First-principles data

Au<sub>2</sub>ScHgSi<sub>2</sub> (Amm2); DFT-PBEsol; D(E) averaged from about 0.4 eV below to about 0.4 eV above E<sub>F</sub>: 0.288 states/eV per atom
ZnN<sub>6</sub> (C2), -2.4% equibiaxial strain in (001); MS1; theoretical energy band gap: 3.79 eV
ordered MgP<sub>0.5</sub>Sb<sub>1.5</sub> (Cmc2<sub>1</sub>); DFT (r2SCAN) (remark: doubtful); average ε<sub>∞</sub>: 13.81; isotropically averaged refractive index n(λ → ∞): 3.716
As<sub>3</sub>S<sub>3</sub>O<sub>2</sub> (I4/mmm); MACE-MPA-0+D3(BJ) (machine-learned potential); average volume per atom: 15.6 A^3/atom
Sr<sub>2</sub>BN<sub>2</sub>H (R-3m); hybrid DFT (HSE06); average volume per atom: 18.7 A^3/atom
SnMn<sub>3</sub>Nb<sub>2</sub> (R-3m); mBEEF; D(E) averaged from about 0.2 eV below to about 0.2 eV above E<sub>F</sub>: 0.854 states/eV per atom; spin polarization P close to the Fermi level: -29.34 %; maximum site-projected spin moment: 2.681 μ_B
Al<sub>3</sub>GaInN<sub>5</sub> (Imm2); DFT-PBEsol; S-wave velocity of the polycrystalline material: 4.455 km/s; Debye temperature derived from elastic moduli: 653.7 K
SrLaPd2Sb2 (P-3m1); OFR2; formation energy from the elements: -1.09 eV per atom